Computed values

bare W(110), reaction [C5H14NSi]* + HfCl4 → Cl* + [C5H14NSi]HfCl3* at a full inhibitor layer of (dimethylamino)trimethylsilane (bound by SiMe3(NMe2) → SiC5H14N* + ½ H2; 2.0 per nm²), 1.48 nm² cell, gas at 10 Pa
functional: transition-state theory on r²SCAN+rVV10
remark: not checked against measurements; from a constrained structure, not a true saddle; the top may be a constrained point on the way into the layer; with estimated vibrations
log10 of the prefactor of the reaction from the adsorbed state in s⁻¹ at 250 °C: 12.1
common logarithm of the forward reaction rate coefficient (per second, from the adsorbed state) at 250 °C: 7.0

amorphous Si3N4 with 4.3×10¹⁴ cm⁻² NH2 and 4.3×10¹⁴ cm⁻² NH, reaction Ru(tmm)(CO)3 → Ru(tmm)(CO)2* + CO (Ru(tmm)(CO)3 = tricarbonyl(trimethylenemethane)ruthenium) at a full inhibitor layer of acetylacetone (enol) (bound by Hacac + NH2* → C5H7O2* + NH3; 3.4 per nm²), less one molecule per cell,, 1.16 nm² supercell, gas pressure 10 Pa
functional: transition-state theory on r²SCAN+rVV10
remark: not checked against measurements; from a constrained structure, not a true saddle; its edge-sharing tetrahedra may be unusually reactive; one patch of a glass that a learned potential made; the slab has a lower form; with estimated vibrations
log10 of the prefactor of the reaction from the adsorbed state in s⁻¹ at 250 °C: 13.5
common logarithm of the forward reaction rate coefficient (per second, from the adsorbed state) at 250 °C: -4.6

bare ruthenium(0001), reaction Ru(cymene)(chd) → Ru(cymene)* + chd* (Ru(cymene)(chd) = (1,3-cyclohexadiene)(p-cymene)ruthenium) at a full inhibitor layer of aniline (bound by aniline → C6H6N* + ½ H2; 1.9 per nm²), 1.57 nm² supercell, gas pressure 10 Pa
functional: transition-state theory on r²SCAN+rVV10
remark: not checked against measurements; a spectator ligand has slipped on or left its metal; from a constrained structure, not a true saddle; with estimated vibrations
log10 of the prefactor of the reaction from the adsorbed state in s⁻¹ at 250 °C: 12.3
common logarithm of the forward reaction rate coefficient (per second, from the adsorbed state) at 250 °C: -8.2

bare Cu(111), reaction Hf(NMe2)4 → Hf(NMe2)3* + NMe2* (Hf(NMe2)4 = tetrakis(dimethylamido)hafnium) at a full inhibitor layer of pivalic acid (bound by tBuCOOH → C5H9O2* + ½ H2; 3.4 per nm²), 1.48 nm² cell, gas at 10 Pa
functional: transition-state theory on r²SCAN+rVV10
remark: not checked against measurements; a higher saddle may lie on the way; an unconfirmed saddle; the inhibitors move aside, over an unknown barrier; with estimated vibrations
log10 of the prefactor of the reaction from the adsorbed state in s⁻¹ at 250 °C: 9.9
common logarithm of the forward reaction rate coefficient (per second, from the adsorbed state) at 250 °C: -13.2

a-SiO2 with a surface OH coverage of 4.1 per nm², reaction [CHO2]* + Hf(NMe2)4 → NMe2* + [CHO2]Hf(NMe2)3 (Hf(NMe2)4 = tetrakis(dimethylamido)hafnium) at a full inhibitor layer of HCOOH (bound by HCOOH + OH* → CHO2* + H2O; 4.1 per nm²), less one molecule per cell,, 1.45 nm² supercell, gas pressure 10 Pa
functional: transition-state theory on r²SCAN+rVV10
remark: not checked against measurements; a higher saddle may lie on the way; one patch of a glass that a learned potential made; the slab has a lower form; with estimated vibrations
log10 of the prefactor of the reaction from the adsorbed state in s⁻¹ at 250 °C: 13.1
common logarithm of the forward reaction rate coefficient (per second, from the adsorbed state) at 250 °C: 4.4

bare Mo(110), reaction HfCl4 → HfCl3* + Cl* at a full inhibitor layer of ethanol (bound by EtOH → C2H5O* + ½ H2; 5.9 per nm²), 1.54 nm² cell, gas at 10 Pa
functional: transition-state theory on r²SCAN+rVV10
remark: not checked against measurements; a higher saddle may lie on the way; from a constrained structure, not a true saddle; includes a rearrangement of the surface; the inhibitors move aside, over an unknown barrier; the top may be a constrained point on the way into the layer; with estimated vibrations
log10 of the prefactor of the reaction from the adsorbed state in s⁻¹ at 250 °C: 12.1
common logarithm of the forward reaction rate coefficient (per second, from the adsorbed state) at 250 °C: 4.2

clean (100)-oriented TiN surface, reaction [C2H3O2]* + Hf(NMe2)4 → NMe2* + [C2H3O2]Hf(NMe2)3* (Hf(NMe2)4 = tetrakis(dimethylamido)hafnium) at a full inhibitor layer of acetic acid (bound by AcOH → C2H3O2* + ½ H2; 5.6 per nm²), 1.78 nm² supercell, gas pressure 10 Pa
functional: transition-state theory on r²SCAN+rVV10
remark: not checked against measurements; from a constrained structure, not a true saddle; its electronic state is in doubt; with estimated vibrations
log10 of the prefactor of the reaction from the adsorbed state in s⁻¹ at 250 °C: 7.8
common logarithm of the forward reaction rate coefficient (per second, from the adsorbed state) at 250 °C: -22.7

a-Al2O3 with a surface OH coverage of 7.2 per nm², reaction O-[C4H12NSi]* + Mo(NMe2)4 → O-Mo(NMe2)3* + [C4H12NSi]NMe2 (Mo(NMe2)4 = tetrakis(dimethylamido)molybdenum) at a full inhibitor layer of bis(dimethylamino)dimethylsilane (bound by SiMe2(NMe2)2 + H* → SiC4H12N* + C2H7N; 1.8 per nm²), less one molecule per cell,, 1.11 nm² supercell, gas pressure 10 Pa
functional: transition-state theory on r²SCAN+rVV10
remark: not checked against measurements; from a constrained structure, not a true saddle; its electronic state is in doubt; one patch of a glass that a learned potential made; the slab has a lower form; the true top may be higher; with estimated vibrations
log10 of the prefactor of the reaction from the adsorbed state in s⁻¹ at 250 °C: 13.6
common logarithm of the forward reaction rate coefficient (per second, from the adsorbed state) at 250 °C: -10.4

a-HfO2 with a surface OH coverage of 6.7 per nm², reaction Hf(NEtMe)4 → HfC12H32N4(H)* (in which the surface's O-H bond parts, with what it took from the surface in brackets; Hf(NEtMe)4 = tetrakis(ethylmethylamido)hafnium) at a full inhibitor layer of butylphosphonic acid (bound by BuPO3H2 + OH* → PC4H10O3* + H2O; 3.3 per nm²), less one molecule per cell,, 1.19 nm² supercell, gas pressure 10 Pa
functional: transition-state theory on r²SCAN+rVV10
remark: not checked against measurements; from a constrained structure, not a true saddle; one patch of a glass that a learned potential made; with estimated vibrations
log10 of the prefactor of the reaction from the adsorbed state in s⁻¹ at 250 °C: 9.4
common logarithm of the forward reaction rate coefficient (per second, from the adsorbed state) at 250 °C: 9.7
common logarithm of the rate coefficient for the reverse process (per second) at 250 °C: 7.7
log₁₀ of the forward reaction rate per surface site (s⁻¹) at 250 °C, back reaction ignored: 4.1